Simulation summary

Cr1 Mo5 Si2 in #115 was studied in r²SCAN, where its mean Bader charge (Mo) equals 0.16 e, its mean Bader charge (Cr) equals 0.50 e and its mean Bader charge (Si) equals -0.65 e.
Within r²SCAN, Mg1 Zr3 in #123 is found to have a mean Bader charge (Mg) of 1.09 e and a mean Bader charge (Zr) of -0.36 e.
Within r²SCAN, Na2Pd(SO4)2 in P-1 is found to have a mean Bader charge (Na) of 0.91 e, a mean Bader charge (Pd) of 1.02 e, a mean Bader charge (S) of 4.05 e and a mean Bader charge (O) of -1.37 e.
Ag13 Pd3 in #38 was studied in r²SCAN, where its mean Bader charge (Pd) equals -0.21 e and its mean Bader charge (Ag) equals 0.05 e.
B2 Ge1 Nd2 O8 in #60 was studied in r²SCAN, where its mean Bader charge (Nd) equals 2.29 e, its mean Bader charge (Ge) equals 2.47 e, its mean Bader charge (B) equals 2.42 e and its mean Bader charge (O) equals -1.49 e.
Within r2SCAN+U, Fe1 O5 Ti2 in #15 is found to have a mean Bader charge (Fe) of 1.53 e, a mean Bader charge (Ti) of 2.37 e and a mean Bader charge (O) of -1.25 e.
Within r²SCAN, Ir1 Ni3 Sb4 Sr2 in #115 is found to have a mean Bader charge (Sr) of 1.40 e, a mean Bader charge (Ni) of -0.33 e, a mean Bader charge (Ir) of -1.06 e and a mean Bader charge (Sb) of -0.18 e.
MnPd14Ge in Amm2 was studied in r²SCAN, where its mean Bader charge (Mn) equals 0.97 e, its mean Bader charge (Pd) equals -0.10 e and its mean Bader charge (Ge) equals 0.43 e.
Within r²SCAN, NaC3O3N3H3Cl in #194 is found to have a mean Bader charge (Na) of 0.92 e, a mean Bader charge (C) of 2.04 e, a mean Bader charge (O) of -1.28 e, a mean Bader charge (N) of -1.34 e, a mean Bader charge (H) of 0.52 e and a mean Bader charge (Cl) of -0.76 e.
Ba2Ag3Ga5 in Ibam was studied in r²SCAN, where its mean Bader charge (Ba) equals 1.25 e, its mean Bader charge (Ag) equals -0.55 e and its mean Bader charge (Ga) equals -0.17 e.
Within r²SCAN, B1 Ba1 La1 S4 in #11 is found to have a mean Bader charge (Ba) of 1.53 e, a mean Bader charge (La) of 1.93 e, a mean Bader charge (B) of 1.58 e and a mean Bader charge (S) of -1.26 e.
Within r²SCAN, B4 Mn1 W3 in #25 is found to have a mean Bader charge (W) of 0.81 e, a mean Bader charge (Mn) of 0.75 e and a mean Bader charge (B) of -0.80 e.
C16H16HgN2O8S2 in #2 was studied in r2SCAN+rVV10, where its mean Bader charge (N) equals 0.88 e, its mean Bader charge (H) equals 0.10 e, its mean Bader charge (Hg) equals 0.90 e, its mean Bader charge (C) equals 0.07 e, its mean Bader charge (O) equals -0.73 e and its mean Bader charge (S) equals 0.22 e.
Within r2SCAN+rVV10, H2 O4 Ra1 Sn2 in #11 is found to have a mean Bader charge (Ra) of 1.67 e, a mean Bader charge (Sn) of 1.28 e, a mean Bader charge (O) of -1.34 e and a mean Bader charge (H) of 0.57 e.
Within r²SCAN, Cu3 La1 S3 in #148 is found to have a mean Bader charge (La) of 1.77 e, a mean Bader charge (Cu) of 0.49 e and a mean Bader charge (S) of -1.08 e.
La1 Mg2 Zn1 in #216 was studied in r²SCAN, where its mean Bader charge (La) equals 0.86 e, its mean Bader charge (Mg) equals 0.41 e and its mean Bader charge (Zn) equals -1.68 e.